Crystal  Space group  System  Method  Total spin population on the Cr atoms [electrons]  Total spin population on the N atoms [electrons]  Total spin population on the Si atoms [electrons]
beta-Si3N4  P63/m  Cr on Si's site, charge 0, spin 1, about Cs symmetry  r2SCAN on HSE06 geometries  1.86  0.08  0.06